Computed values

Sc on W's site in free-standing monolayer 2H-WSe2 was studied in r²SCAN+rVV10 (remark: a lower bound, as the guest's own compounds aren't counted; not checked against measurements), where its neutral defect formation energy under W-rich conditions, with μ_Sc referenced to hcp Sc equals -0.70 eV and its neutral defect formation energy under Se-rich conditions, with μ_Sc referenced to hcp Sc equals -2.32 eV.
Within r²SCAN+rVV10, substitutional W on the S sublattice next to an adjacent V_S in the same S sublayer of unsupported monolayer 2H-WS2 (remark: not checked against measurements) is found to have a neutral defect formation energy referenced to bcc W and α-S of 9.18 eV, an E_f (q = 0, W-rich) of 6.63 eV and an E_f (q = 0, S-rich) of 11.73 eV.
Pt_Mo with adjacent adsorbed H in monolayer 2H-MoS2 without substrate was studied in HSE06 hybrid DFT (remark: a hybrid suits the metal reservoir poorly; not checked against measurements), where its formation energy when neutral (from fcc Pt, H2 gas and bcc Mo) equals 4.44 eV.
Within r²SCAN+rVV10, B interstitial within a freestanding 2H-MoSe2 monolayer (remark: not checked against measurements) is found to have an E_form of the neutral defect relative to bulk α-B of 2.79 eV.
Os on Mo's site in free-standing monolayer 2H-MoTe2 was studied in HSE06 hybrid DFT (remark: a hybrid suits the metal reservoir poorly; not checked against measurements), where its neutral defect formation energy referenced to hcp Os and bcc Mo equals 1.66 eV.